Q: What does PET-OMAD-S (machine-learned potential) give for MgS (P63mc) (started as P63mc)?
A: The energy per atom referenced to the P3m1 structure is -1.42 meV per atom.

Q: What does r²SCAN give for BaNiSi (No. 198) (on the lattice of BaPdSi)?
A: The mean nearest-neighbour distance is 2.568 Å and the average Ni-site bond length (3 nearest neighbors) is 2.390 Å.